{"compound": "monoclinic hafnium oxide", "system": "F-on-O substitution next to a La-on-Hf substitution (FO–LaHf), charge +1, spin 1/2, on the O site with 3 Hf at a mean 2.08 Å, about C1 symmetry, nucleus: Hf with 7 O at 2.02 to 2.46 Å, 2.04 Å from the atom with the most spin", "method": "HSE06 hybrid DFT", "remark": "the isotropic part lacks core polarization", "principal ¹⁷⁷Hf hyperfine value (smallest in size) [MHz]": -21.5, "principal ¹⁷⁷Hf hyperfine value (middle in size) [MHz]": -22.5, "principal ¹⁷⁷Hf hyperfine value (largest in size) [MHz]": -25.0}